First-principles data

* amorphous In-Ga mixed oxide with a molar In-to-Ga ratio of 2:1, O atom (bonded to 1 In and 2 Ga; 3.55 Å from the defect) at an O vacancy (charge +2; the missing O was bonded to 2 In and 1 Ga; nearest metals Ga at 2.0 Å, In at 2.3 Å, In at 2.5 Å, Ga at 2.7 Å and In at 3.0 Å): DFT-r2SCAN (remark: not checked against measurements; a learned potential made the glass; without the cell's charged background, about 0.2 eV higher per unit of positive charge; with the core hole its sign may differ) initial-state O 1s core-level shift (CLS) from the mean O binding energy in the defect-free film -0.26 eV, initial-state chemical shift of the O 1s XPS binding energy from the same atom's defect-free value -0.16 eV
* the reactant complex of the gas-phase oxidative addition MoI4 + N2H4 → Mo(NH2)2I4, triplet: r²SCAN-D4//ωB97X-D3(BJ) (remark: not checked against measurements) enthalpy minus the summed enthalpies of the isolated reactants, all at 298 K -96.8 kJ/mol
* monoclinic zirconia (space group #14), nitrogen dopant on an oxygen site adjacent to a silicon dopant on a zirconium site, charge -1, at a 4-fold site of O, C1 symmetry, atom: the defect's Si, with 3 O and 1 N as neighbours: DFT-r2SCAN single-atom spring constant k_max along the stiffest direction with all other atoms clamped 37.6 eV/Å², self-force constant along the middle principal axis with the rest of the lattice frozen 36.8 eV/Å², self-force constant along the softest principal axis with the rest of the lattice frozen 27.3 eV/Å²
* luzonite Ga3AlAs4, phosphorus dopant on an aluminum site, an ordered alloy: DD-RSH-CAM shortest P–As bond length, q = +2 2.36 Å, off-centre displacement of the P atom at charge +2 0.01 Å, shortest P–As bond length, q = 0 2.34 Å, off-centre displacement of the P atom at charge 0 1.31 Å, shortest P–As bond length, q = -1 2.36 Å, off-centre displacement of the P atom at charge -1 1.11 Å
* surface reaction CH3Br(a) → CH3(a) + Br(a) on the Si termination of HfSi(210) (unit cell axes b < c < a): RPBE//rev-vdW-DF2 (remark: not checked against measurements) reaction energy E_rxn, non-interacting separate adsorbates -0.98 eV
* tungsten diselenide (WSe2), PKA on the W sublattice, 2H polytype, bonded to 6 Se, 150-atom cell at 0 K, at r2SCAN+rVV10's lattice, kicked along [-1 0.52 0.48 0.11], 36° from pointing at a bonded neighbour, on a line that passes 0.9 Å from the W atom 3.2 Å ahead, one trajectory after a recoil of 51.4 eV: r²SCAN molecular dynamics potential energy increase ΔU with respect to the ideal lattice after 93.1 fs 30.02 eV, potential energy increase ΔU with respect to the ideal lattice after 145.42 fs 37.48 eV, potential energy increase ΔU with respect to the ideal lattice after 210.86 fs 37.26 eV, potential energy increase ΔU with respect to the ideal lattice after 317.23 fs 36.08 eV, potential energy increase ΔU with respect to the ideal lattice after 469.17 fs 28.64 eV, potential energy increase ΔU with respect to the ideal lattice after 703.79 fs 27.86 eV
* oxygen interstitial close to the amorphous Al2O3/amorphous In3GaZn2O8 interface, 0.3 Å into the amorphous Al2O3 from interface 1, bonded to 3 Al at charge 0, bonded to 3 Al + 1 In at charge -2: DFT-HSE06 (remark: one site in one model; shallow levels aren't counted; the defect moves or rebonds away from this site) most stable defect charge state with the Fermi energy at the amorphous In3GaZn2O8 valence-band edge 0.00 e, equilibrium charge state at EF = EC in a-In3GaZn2O8 -2 e
* Hf(NEtMe)4 adsorbed on α-cristobalite SiO2(101) with 4.9 F per nm², coverage 0.61 per nm², intact: r²SCAN+rVV10 surface deformation energy 3.15 eV, distortion energy of the adsorbate, E_dist,ads 1.18 eV, adsorbate-slab interaction energy, excluding deformation energies -5.23 eV, nonlocal dispersion component of E_ads -0.82 eV
* single Ti adatom on uncoated MgO(100): r²SCAN+rVV10 nearest-neighbor O distance at the lowest-energy site 1.94 Å, adatom z coordinate at its ground-state site, with the clean surface's topmost atom at z = 0 2.18 Å, atoms-in-molecules (AIM) charge at the lowest-energy site 0.05 e, size of the adatom's Hirshfeld spin moment at its lowest-energy binding site 1.88 Bohr magnetons
* the aqueous equilibrium [In(H2O)6]³⁺ + CN⁻ ⇌ [In(CN)(H2O)5]²⁺ + H2O, ligand, in any protonation state: cyanide: ωB97M-V/SMD//B3LYP-D4 with 12 explicit outer waters (remark: this method missed its lab check; the method's mean absolute error on like measurements is 2.5 log units) log K for binding at 25 °C 8.6, ΔG° of reaction at 25 °C -49.3 kJ/mol
* gaseous Se(OH)(OtBu)⁻, doublet, anion of: (tert-butoxo)(hydroxo)selenium: ωB97X-D3(BJ) shortest center-to-ligand Se-O distance 1.987 Å, longest Se(center)–O(ligand) distance 2.026 Å, O–Se–O angle 160 °
* product complex for the gas-phase protonolysis reaction ScCl3 + HBr → ScBrCl2 + HCl, singlet: ωB97X-D3(BJ) distance between the H and Cl atoms that become bonded in the reaction 1.30 Å, MBO of the H–Cl bond that forms in the reaction 0.91